First-principles data

Formula; Symmetry; System; Method; Remark; m_e* [m₀]; measured
Rb2ClBr; P4mm; -; LDA; -; 0.32; -
CsLuC2O6; C2/c; -; PBEsol; -; 1.05; -
β-Ge₃N₄; -; biaxially strained by -1% in the (0001) plane; PBE; -; 0.24; -
NaLi₂O₃; Amm2; -; PBEsol; -; 0.80; -
Hf₂GeSiO₈; Cmm2; under +1.8% shear between [001] and [100]; r2SCAN; -; 0.76; -
double perovskite Ba₂YNbO₆; -; biaxially strained by +1% in the (111) plane; PBEsol; doubtful: the result may have an error that comes from the set-up or the analysis; 0.66; -
YInAlN3; I4mm; on the lattice of YInGaN3; mBJ; -; 0.18; -
SnPbSi2O8; Imm2; at 5 GPa; PBEsol; -; 0.24; -
LaNbO4; I41/a; -; SCAN; -; 3.26; -
ScGaAl2N4; P-42m; +2.25% shear strain between [001] and [100]; PBE; -; 0.31; -
Sr₂AlBiO₆; Fm3̄m; at 6 GPa; rev-vdW-DF2; -; 0.21; -
W₃MoSe₈; Pmm2; +3% (010) biaxial strain, out-of-plane dimension fixed; rev-vdW-DF2; -; 0.59; -
BeCdZnTe₃; P3m1; -; PBE; -; 0.10; -
TiGe₃O₈; C2/m; -; PBE; -; 1.27; -
ScGe₂SbSe₅; P3m1; -; r²SCAN+rVV10; doubtful; 0.29; -
W2TeO9; Cmmm; -3.6% uniaxial strain along [100]; GLLB-SC; doubtful; 0.38; -
KNaZn₂F₆; Fm3̄m; uniaxially strained by +3% along [001]; PBE; -; 0.45; -
rock-salt CaS; Fm3̄m; -; WC; -; 0.42; -
Al₄Se₃S; P3m1; -; PBEsol+D3; -; 0.46; -
PbSi5N8; Pm; -; PBE; -; 0.56; -
Ga₃AlN₄; Pm; at 10 GPa; PBEsol+D3; -; 0.23; -
HfZrGe₂O₈; Amm2; cell parameters taken from HfZrTi₂O₈; r2SCAN; -; 0.26; -
CsCu₂Cl₃; Cmcm; biaxially strained by +1.5% in the (001) plane; PBE; -; 0.42; -
Cs₂NiO₂; I4/mmm; -; PBEsol; -; 3.93; -
ScIn2Al3N6; P3m1; -; r2SCAN; -; 0.27; -
SnTeO₄; Cmmm; -; LDA; doubtful; 0.46; -
α-quartz GeO₂; P3₂21; +3% (0001) biaxial strain, out-of-plane dimension fixed; LAK; -; 0.40; -
rhombohedral BaTiO3; R3m; -; revPBE; -; 0.95; BaTiO3 (P4mm): electron mass = 6.5 m_e (n-type)
LuYAl₂O₆; Fm3̄m; -; PW91; -; 0.45; -
RbLiTa₂O₆; Fm3̄m; -; PBEsol; -; 0.39; -
TaNbO5; P2/m; -; r2SCAN; -; 1.47; -
InSe; -; ultrathin sheet, +0.75% in-plane biaxial strain; PBE; -; 0.18; -